According to r2SCAN, the (101) surface of Ca2Sn5Te8 in P4/mmm (remark: perhaps lowered by a distortion) has a surface energy of 0.2 J/m2. At the r2SCAN level, CsY3F10 in Fm-3m shows a G-modulus of 46 GPa and a Young modulus of 120 GPa. According to r2SCAN+U, Bi₂Mg₇O₁₀ in P2₁, no. 4 has a cell volume per atom of 11 Å3/atom. According to r2SCAN, the (211) surface of Ir2FeGa in Fm-3m has a surface energy of 2.2 J/m2. According to r2SCAN, a (10-3) slab of β-sulfur trioxide in P2₁/c, no. 14 has a surface energy of 0.0 J/m2. At the r2SCAN+rVV10 level, NaSrAlH₂F₄ in P321, no. 150 shows a formation enthalpy of -2.7 eV atom⁻¹. According to r2SCAN, a (110) slab of Ag₅Hg₂In₅(SO₄)₁₂ in P2/m, no. 10 has a surface energy of 1.3 J/m2. According to HSE06, NaGeN in P6₃mc, no. 186 has a calculated min. direct gap of 3.03 eV. At the HSE06 level, Na₂CaCl₄ in Pbam, no. 55 shows a calculated min. direct gap of 6.56 eV. At the r2SCAN level, La₂SnO in P4/nmm, no. 129 shows a net magnetization of 0.0 μB/atom. At the r2SCAN+rVV10 level, La₂CoZnB in P4/nmm, no. 129 shows a Wulff-shape surface energy Σγ_hkl A_hkl/ΣA_hkl of 1.21 J/m2, an area fraction of the dominant facet family in the Wulff shape of 33 %, an equilibrium crystal shape (ECS) flatness of 1.44, an elongation ratio of the Wulff shape of 1, a degree of sphericity of the equilibrium crystal habit of 0.92 and an E_form (5 nm NP) of -0.139 eV atom⁻¹. According to r2SCAN, Sr₄Zr₃O₁₀ in Pbca, no. 61 has a cell volume per atom of 15 Å3/atom. At the r2SCAN level, a (0001) slab of AlB2-type scandium diboride in P6/mmm, no. 191 shows a vacuum work function of 3.3 eV. In the lab, ScB2 (P6/mmm) shows a work function of 2.9 eV (Richardson constant 4.6 A/cm2K2). At the r2SCAN level, Lu₄Hf₂C₅ in C2/m, no. 12 shows a mass density of 10.86 g/cm3, an energy relative to the most stable decomposition products of 47 meV/atom, a cohesive energy per atom of 6.86 eV atom⁻¹ and a density of states at the Fermi level of 0.17 per eV per atom. According to r2SCANh, AgBi₁₁In₂₀O₄₈ in C2, no. 5 has a formation enthalpy of -1.5 eV atom⁻¹. According to r2SCAN, Sc₆Al₄N₃ in C2/m, no. 12 has a net magnetization of 0.0 μB/atom.